Calculated properties

PBE+D3(BJ) run on CuScI3Br (Cm, no. 8) finished: heat of formation = -1.20 eV/atom
r2SCAN run on cubic RbPbI3 (Pm-3m) finished: heat of formation = -1.23 eV/atom
PET-OMAD-S (machine-learned potential) run on Ti2HgN2 (P4mm, no. 99) finished: heat of formation = -0.97 eV/atom
revPBE run on Ti3Zr2N5 (R-3m, no. 166) (remark: doubtful: it includes the strain energy of another functional's geometry) finished: heat of formation = -1.71 eV/atom
MACE-MPA-0+D3(BJ) (machine-learned potential) run on Mg3Hg3Zn2S8 (C2/m, no. 12) finished: heat of formation = -0.79 eV/atom
PBE+D3 run on cadmium(II) iodide (R-3m, no. 166) finished: heat of formation = -0.84 eV/atom; vs experimental value: CdI2 (hexagonal): formation enthalpy = -203.3 kJ/mol (298 K)
SevenNet-0 (machine-learned potential) run on PbZnS2 (R-3m, no. 166) (remark: doubtful: it includes the strain energy of another functional's geometry) finished: heat of formation = -0.50 eV/atom
PBE run on RhCo2Ni (P3m1, no. 156) finished: heat of formation = 0.05 eV/atom
PBE run on CdZnSeTe (Ima2) finished: heat of formation = -0.53 eV/atom
PBE run on Y4Ni16B3C (P-6m2) finished: heat of formation = -0.43 eV/atom
PBE run on HfZr (P-6m2, no. 187) finished: heat of formation = 0.00 eV/atom
PBEsol run on W3VS5Se3 (P3m1, no. 156) (remark: doubtful: it includes the strain energy of another functional's geometry) finished: heat of formation = -0.83 eV/atom
rev-vdW-DF2 run on MoWS4 (P-6m2, no. 187) finished: heat of formation = -1.00 eV/atom
PBE run on Li2CuAlN2 (Pmn21, no. 31) finished: heat of formation = -0.46 eV/atom
PBE run on YScSi2O7 (C2) (remark: doubtful: it includes the strain energy of another functional's geometry) finished: heat of formation = -3.15 eV/atom
PBEsol run on TiZr2WSi4 (Pmm2, no. 25) finished: heat of formation = -0.48 eV/atom